Calculations on the (010) surface of MnFe3Co2 [Cmmm] (11.9 Å film) with vdW-DF-cx yield a DOS within ~0.2 eV of E_F of 0.973 states/eV per atom, a spin polarisation in the vicinity of the Fermi level of 16.65 % and a maximum spin magnetic moment on a single atom of 2.795 Bohr magnetons.
With TASK, we obtain for a (11-20) slab of RaO (radium oxide) [P63/mmc] (15.5 Å thick) (remark: doubtful: the cell, or its vacuum, may be too small for this result) a calculated band gap E_g of 1.36 eV.
Calculations on In2HfSiO7(010) surface [Cm] (13.2 Å thick) with HISS yield a calculated band gap E_g of 5.08 eV.
With r²SCAN, we obtain for a (100) slab of CrIr3 intermetallic [Pmmn] (8.5 Å thick) a specific surface energy of 2.32 J/m^2.
Calculations on Y3Al2 [P4/mbm] with rev-vdW-DF2 yield a DOS within ~0.4 eV of E_F of 1.245 states/eV per atom.
Calculations on ordered W0.5Mo0.5 [R3] with HSE03 yield a DOS within ~0.4 eV of E_F of 0.389 states/eV per atom.
Calculations on Na6P2SbSe7 [R3m] (dopants far apart) with HSE (remark: doubtful: it includes the strain energy of another functional's geometry) yield an energy of the pair relative to the two isolated defects of -0.200 eV.
With HISS, we obtain for monoclinic FeAsO4(010) surface (12.2 Å thick) (remark: not the ground state) an ionization energy of 9.32 eV.